First-principles data

crystal & space group & case & expt. & method & remark & result \\
\hline
Mn1 Te1 & Fm3̄m, #225 & - & Mn1 Te1 (NiAs type, P63/mmc): ordered moment = 5 μB (for Mn) & DFT (PBE) & not the ground state & DOS near E_F (about ±0.2 eV) 0.679 states/eV per atom; average band velocity magnitude at E_F 5.221 10⁵ m/s; spin polarization around the Fermi energy -27.22 %; maximum spin magnetic moment on a single atom 3.946 μB \\
Gd1 La1 Ru4 Si4 & Cmmm, #65 & - & - & DFT (r2SCAN) & - & DOS near E_F (about ±0.2 eV) 0.475 states/eV per atom; spin polarization around the Fermi energy -2.45 %; maximum spin magnetic moment on a single atom 6.825 μB \\
C4 Mo1 Si2 W1 & P3m1, #156 & +1% biaxial strain in the (0001) plane, other dimensions held & - & DFT (LDA) & - & DOS near E_F (about ±0.2 eV) 0.380 states/eV per atom \\
Ca2 Se3 Sn2 Te3 & Cm, #8 & - & - & DFT (LDA) & - & DOS near E_F (about ±0.2 eV) 0.203 states/eV per atom \\
Ag2 Cu1 Sn1 & P2₁/m, #11 & - & - & LDA (VWN) & - & DOS near E_F (about ±0.2 eV) 0.250 states/eV per atom \\
Co1 Cu1 Ru1 & P3m1, #156 & - & - & SCAN & - & DOS near E_F (about ±0.2 eV) 0.786 states/eV per atom; spin polarization around the Fermi energy 2.82 %; maximum spin magnetic moment on a single atom 1.888 μB \\
Nb1 Se4 Y1 & P4̄m2, #115 & - & - & DFT (LDA) & doubtful & DOS near E_F (about ±0.2 eV) 0.247 states/eV per atom \\
Fe1 Ni3 & C2/m, #12 & +1% biaxial strain in the (001) plane & unstrained Fe1 Ni3 (Cu3Au type, Pm-3m): ordered moment = 2.97 μB (for Fe, ordered, neutron diffraction) & DFT (PBE) & - & DOS near E_F (about ±0.2 eV) 1.250 states/eV per atom; average band velocity magnitude at E_F 2.470 10⁵ m/s; spin polarization around the Fermi energy -73.86 %; maximum spin magnetic moment on a single atom 2.740 μB; E_strain 1.877 meV per atom; average in-plane stress (σ_xx + σ_yy)/2 (tensile > 0) 2.700 GPa \\
ordered W₀.₅Mo₀.₅Ru₃ & P6̄m2, #187 & -4.5% biaxial strain in the (11-20) plane & - & DFT (PBE) & - & DOS near E_F (about ±0.2 eV) 0.982 states/eV per atom; E_strain 110.0 meV per atom; average in-plane stress (σ_xx + σ_yy)/2 (tensile > 0) -27.04 GPa \\
CsCl-type MgY & - & - & - & DFT (r2SCAN) & - & DOS near E_F (about ±0.2 eV) 1.164 states/eV per atom; average band velocity magnitude at E_F 3.503 10⁵ m/s \\
B2 RuTi & Pm-3m & - & - & WC & - & DOS near E_F (about ±0.2 eV) 0.272 states/eV per atom; average band velocity magnitude at E_F 6.329 10⁵ m/s \\
P1 Pb1 S1 Y1 & P4/mmm, #123 & - & - & r2SCAN+rVV10 & doubtful & DOS near E_F (about ±0.2 eV) 0.044 states/eV per atom \\
Co1 Si1 & F4̄3m, #216 & - & - & revPBE & - & DOS near E_F (about ±0.2 eV) 0.488 states/eV per atom; average band velocity magnitude at E_F 5.838 10⁵ m/s \\
CoNi3GeSi3 & Pm & +1% biaxial strain in the (010) plane & - & WC & - & DOS near E_F (about ±0.2 eV) 0.298 states/eV per atom \\
SbBP2 & R3m & - & - & RPBE & - & DOS near E_F (about ±0.2 eV) 0.295 states/eV per atom; average band velocity magnitude at E_F 5.426 10⁵ m/s \\
As1 Cd1 Cl1 Hg1 & P3m1, #156 & on the lattice of CdHgPCl & - & AM05 & - & DOS near E_F (about ±0.2 eV) 0.174 states/eV per atom; average band velocity magnitude at E_F 3.803 10⁵ m/s \\